Simulation summary

cubic Mn2FeGa by r2SCAN meta-GGA (remark: doubtful) → average volume per atom 12.5 Å³ per atom
YRhCuZn (#216), using the YRhPdZn cell parameters by PBEsol+SOC → electronic density of states near the Fermi level (within about 0.2 eV) 0.576 states/eV per atom, average vF 5.559 10⁵ m/s
SrCaMg4Zn2Sn2 (#38) by PET-MAD-S 1.6 (machine-learned potential) → E_f -0.37 eV per atom
MnCoNiAl (F-43m) by WC → E_f -0.36 eV per atom